* Ge-Ge bond cleavage by HF in the germanium cluster model GeF₃-GeH₃ in water, microsolvated by 3 extra waters, 1 mol/L etchant, associative route, not the most favorable path found: ωB97M-V/C-PCM//B3LYP-D4 (remark: this method missed its lab check; ωB97M-V's barriers for Ge and SiGe are far above those from measured etch rates) free energy of activation ΔG_act (25 °C, max. rise from reactants or any prior minimum) 192.4 kJ mol⁻¹
* amorphous phase of InGaZnO₄ (3 K/ps quench), Ga atom (bonded to 5 O at 1.87 to 2.07 Å), pristine structure from quench run 4: HSE06 on r2SCAN geometries (remark: such values missed their lab check; a learned potential made the glass) ⁷¹Ga quadrupole coupling C_Q (eQV_zz/h) 8.3 MHz
* hydrogen-terminated silicon (110) with one hydrogen atom on each outermost silicon atom, Cl atom (in Cl3Hf; bonded to Hf; one of 3 alike) of the adsorbed product of the step Si-H* + HfCl4 → Si-HfCl3* + HCl, areal coverage of 0.80 per square nanometer: r2SCAN on r2SCAN+rVV10 geometries (remark: the product may have lower forms) Cl Bader charge (ground state) -0.58 e, final-state Bader charge of Cl, including the core-hole charge 0.10 e, number of electrons gained by the adsorbate on core-hole formation from Bader analysis, which overestimates the charge transfer 0.32, CLS_max − CLS_min for Cl 2p3/2 over like atoms (initial state) 0.11 eV
* NH₂O⁻-mediated Si–O bond scission in the SiO₂ model cluster Si(OH)₂F-OSiH₃ in water, 1 M etchant, 3 more waters treated explicitly, associative channel: LC-ωPBE-D3(BJ)/SMD//B3LYP-D4 (remark: this method missed its lab check; the change with temperature is unreliable) common logarithm of the transition-state theory (TST) rate per bond per second in 1 molar etchant at 80 °C 2.6
* (111) slab in vacuum with 5 cation layers cleaved from bulk cubic HfO₂ (space group P-43m), O → 2 F substitution, 2 per 44 Å² on each side: r2SCAN+rVV10 (remark: not checked against measurements; the film left that phase as it relaxed, and what it became depends on the search) percent change in the distance between cation planes 1 and 2 with respect to the bulk (counting inward from each surface and averaging the two) 6.5 %, percent change in the distance between cation planes 2 and 3 with respect to the bulk (counting inward from each surface and averaging the two) 6.5 %
* gaseous Cu(dmae)2, dmae: 2-dimethylaminoethoxo: PBE0-D3(BJ) central-atom-to-ligand Cu-O distance 1.865 Å, central-atom-to-ligand Cu-N distance 2.063 Å, q_IAO of the central Cu 1.18 e, q(Cu) of the central atom from Bader analysis 1.10 e
* amorphous SiO2 with 4.1 OH per nm², HfCl4 adsorbed on a full inhibitor layer of butyl(dimethylamino)dimethylsilane (bound by SiMe2(nBu)(NMe2) + H* → SiC6H15* + C2H7N; 2.1 per nm²), 1.45 nm² cell: r2SCAN+rVV10 (remark: one patch of a glass that a learned potential made; the slab has a lower form) shortest distance from the molecule's Cl to the surface's H 2.54 Å, shortest distance from the molecule's Hf to the surface's O 2.32 Å, vertical distance of the precursor's Hf above the undisturbed layer's highest heavy atom -2.1 Å, net Bader charge of the adsorbed molecule -0.02 e
* MoI4 adsorbed on Mo(321): detailed balance with unit sticking on rev-vdW-DF2 (remark: this method missed its lab check on binding energies; some starts fell apart, so it may be short-lived) log10 of the thermal desorption rate constant k_des in s⁻¹ at 200 °C -54.2, log10 of the thermal desorption rate constant k_des in s⁻¹ at 300 °C -41.6, log10 of the thermal desorption rate constant k_des in s⁻¹ at 400 °C -32.7
* reaction NbH3Cp2* + H* → NbH3(Cp)* + CpH* on Si-terminated NbSi2(10-12): r2SCAN+rVV10//rev-vdW-DF2 (remark: this method puts whole depositions too far uphill; the surface itself rearranges) surface reaction energy ΔE, each adsorbate in its own cell -1.54 eV
* amorphous Al₂O₃ film surface with an areal OH density of 7.2/nm², reaction O-H* + InCp → O-In* + CpH (InCp = (cyclopentadienyl)indium), cell footprint 1.11 nm²: r2SCAN+rVV10 (remark: this method missed its lab check on barriers; one patch of a glass that a learned potential made; the slab has a lower form) apparent activation energy relative to the separated reactants -0.14 eV
* clean Ir(111), C atom (bonded to 2 F and C, and to Ir of the surface; one of 2 alike) of intact adsorbed hexafluorobutadiene, areal coverage of 0.98 per square nanometer: PBEsol ΔSCF on r2SCAN+rVV10 geometries (remark: not checked against measurements) C 1s XPS chemical shift vs. C bonded to 2 F and C in C₄F₆ vapor with the adsorbate-free substrate's work function added -3.00 eV
* ZrO₂ (polar orthorhombic Pca2₁) doped with Mg on 3.12% of the cation sublattice and charge-balanced by vacancies on 1.56% of O sites, (001) thin film, -1% epitaxial strain, one Zr₃₁MgO₆₃ SQS supercell, lowest unconstrained path found for ferroelectric switching of 32 f.u.: HSE06 on r2SCAN+rVV10 geometries (remark: not checked against measurements; the path passes a structure below both polar states) transition-state energy for polarization switching, relative to the initial polar state 33.2 meV per formula unit
* N₂* cracking to 2 atomic N* on an Al₃Sc(111) slab with an Al/Sc mixed termination: harmonic transition-state theory on r2SCAN+rVV10//rev-vdW-DF2 (remark: the same calculation in rev-vdW-DF2 missed its lab check on barriers) decadic logarithm of the forward rate coefficient in s⁻¹ at 200 °C 9.8, decadic logarithm of the forward rate coefficient in s⁻¹ at 300 °C 10.5, decadic logarithm of the forward rate coefficient in s⁻¹ at 400 °C 10.9, log10 of the backward rate constant in site⁻¹ s⁻¹ at 300 °C and unit coverages -3.3, log10 of the reaction probability per gas-surface collision at 300 °C 0.0
* clean Ru(0001), reaction HfCp(NMe2)3 → C11H22HfN3* + H* (by C-H scission; HfCp(NMe2)3 = (cyclopentadienyl)tris(dimethylamido)hafnium) at a full inhibitor layer of hexanethiol (bound by HexSH → C6H13S* + ½ H2; 5.7 per nm²), cell footprint 1.57 nm²: rev-vdW-DF2//r2SCAN+rVV10 (remark: not checked against measurements; from a constrained structure, not a true saddle; the inhibitors move aside, over an unknown barrier) apparent activation energy relative to the separated reactants 7.77 eV, Ea from the adsorbed state 8.18 eV, inhibitor-induced shift in transition-state energy (inhibited minus uninhibited surface, each at its best site) 10.10 eV
* a free-standing (100) film of 6 cation layers cut from β (C2/m) Ga2O3, indexed on a 12.2 × 3.0 × 5.8 Å cell, bare: r2SCAN+rVV10 (remark: not checked against measurements) mean nearest-neighbor cation–anion distance in cation layer 1 from the surface (two-face average) 1.920 Å, mean nearest-neighbor cation–anion distance in cation layer 2 from the surface (two-face average) 1.928 Å, mean nearest-neighbor cation–anion distance in cation layer 3 from the surface (two-face average) 1.931 Å
* Al(acac)I adsorbed on Al/Ir-terminated IrAl(110), acac: acetylacetonate: rev-vdW-DF2 d_min(Al–Ir), adsorbate Al to surface Ir 2.41 Å, shortest bond between an Al atom of the adsorbate and an Al atom of the surface 2.78 Å, d_min(C–Al), adsorbate C to surface Al 2.36 Å, d_min(C–Ir), adsorbate C to surface Ir 2.19 Å, d_min(O–Al), adsorbate O to surface Al 1.89 Å, d_min(I–Ir), adsorbate I to surface Ir 2.83 Å
* rutile TiO2 with 2 Al for Ti and 1 O vacancy in 12 formula units, lowest arrangement found, stress-free, space group Pm, the ideal rutile cell's axes a ≤ b: LDA (remark: not checked against measurements) lattice constant a 4.526 Å, unit cell parameter b 4.526 Å, c lattice parameter 2.915 Å, V/Z 29.85 Å^3, largest departure of a unit-cell angle from 90° 1.3 degrees
* neutral Na atom interacting with a neutral Pt atom in vacuum, lowest-energy state found, with respect to the isolated atoms: scalar-relativistic ωB97M-V (remark: not checked against measurements) pair potential V(r) at r = 0.25 Å 8171.0 eV, pair potential V(r) at r = 0.3 Å 5219.0 eV, pair potential V(r) at r = 0.35 Å 3501.9 eV, pair potential V(r) at r = 0.4 Å 2445.4 eV, pair potential V(r) at r = 0.45 Å 1751.0 eV, pair potential V(r) at r = 0.5 Å 1272.8 eV
* wurtzite AlN alloyed with Sc at 4.17% of the cation sites, fully relaxed, single Al₄₆Sc₂N₄₈ SQS, single domain: LDA piezoelectric tensor element e33 1.75 C m⁻², piezoelectric tensor element e31 -0.68 C m⁻², piezoelectric tensor element e15 -0.36 C m⁻², e31,eff of a substrate-clamped thin film -1.28 C m⁻²
* polar orthorhombic (Pca21) ZrO2 with Sm on 6.25% of the cation sites and compensating vacancies on 1.56% of the O sites, stress-free, one quasi-random Zr30Sm2O63 cell, uniform polarization reversal with oxygen crossing the cation planes, through Pbcm: r2SCAN+rVV10 mean anion displacement relative to the cations 0.715 Å, effective charge per anion over the polarization reversal path -2.02 e
* slab model of the monoclinic HfO₂ (-111) surface (P21/c, free-standing, 6 cation layers), Mg-doped in the top cation layer, 1 Mg on Hf sites and 1 oxygen vacancy per 44 Å², unpassivated: PBEsol on r2SCAN+rVV10 geometries (remark: not checked against measurements) solution energy (taking up rock-salt MgO and giving off monoclinic HfO2) 0.245 eV per Mg, change in vacuum-level offset upon doping (face nearer the dopants minus far face) -0.29 eV
* gas-phase reaction BH2(OMe) → BH2 + OMe: PBE0-D3(BJ) (remark: not checked against measurements) BDE at 298 K 566.0 kJ mol⁻¹, reaction entropy at 298 K and 1 bar 160 J/(mol K)
* gaseous Cu(acac)(PH3)⁺, doublet, cation of: (acetylacetonato)(phosphine)copper: ωB97X-D3(BJ) center-to-ligand d_min(Cu–O) 1.810 Å, maximum Cu–O distance (central atom to ligand) 1.866 Å, interatomic distance d(Cu-P) 2.302 Å, angle between two Cu–O bonds 99 degrees, O-Cu-P bond angle (min.) 99 degrees, widest O–Cu–P angle 162 degrees
* amorphous InGaO_x (In/Ga = 1/2), O atom (bonded to 2 In and 2 Ga; 2.78 Å from the defect) at an O vacancy (charge +2; the missing O was bonded to 2 In and 2 Ga; nearest metals In at 2.1 Å, Ga at 2.4 Å, Ga at 2.5 Å, In at 2.5 Å and Ga at 3.6 Å): LAK on r2SCAN geometries (remark: such values missed their lab check; a learned potential made the glass) ¹⁷O QCC (C_Q) 3.72 MHz